Simulation summary

When defect chalcopyrite In2HgTe4 is calculated with r2SCAN+rVV10, the theoretical density is 6.35 g cm⁻³, the signed distance to the hull of all other phases (positive above) is -16 meV per atom and the cohesive energy (E_coh) is 2.67 eV per atom. When In2HgTe4 (I-4) is measured, the density is 6.3 g/cm³ (defect chalcopyrite (uncertain)).
When the copper magnesium nickel oxide CuMg11Ni12O24 (space group P-1, No. 2) is calculated with r2SCAN+U, the theoretical density is 5.34 g cm⁻³ and the signed distance to the hull of all other phases (positive above) is 12 meV per atom.
When the barium copper indium sulfide BaCuInS3 (space group Cmcm, No. 63) is calculated with r2SCAN+rVV10, the bulk modulus is 62 GPa.
We ran HSE06 without dispersion (on r2SCAN+D4's structures) on the titanium telluride Ti3Te7 (space group Pmmn, No. 59) (scheme: MBD-FI, parts: layers) and found that its exfoliation energy (HSE06, no vdW correction) is 1.3 meV Å⁻².